First-principles data

According to EAM (force field), MoAu₅ (#10) has a highest Γ-point phonon frequency of the simulation cell of 146.1 cm⁻¹.
At the DFT-PBEsol level, HfTeCl2 (R3m) shows a ΘD (elastic) of 227.8 K.